At the MACE-MPA-0 (machine-learned potential) level, Ga$_{2}$PN (P4/mmm, #123) (remark: doubtful: the cell and its end members may not have kept one structure) shows an energy relative to the composition-weighted average of GaN and GaP in their Fm$\bar{3}$m forms of 272.3 meV atom⁻¹. According to r2SCAN, Ga4P3N (Pm-3m) (remark: doubtful: the cell and its end members may not have kept one structure) has an energy relative to the composition-weighted average of GaN and GaP in their Fm$\bar{3}$m forms of 279.1 meV atom⁻¹. At the MACE-MPA-0 (machine-learned potential) level, Ga$_{4}$PN$_{3}$ (Pm$\bar{3}$m, #221) (remark: doubtful: the cell and its end members may not have kept one structure) shows an energy relative to the composition-weighted average of GaN and GaP in their Fm$\bar{3}$m forms of 232.5 meV atom⁻¹.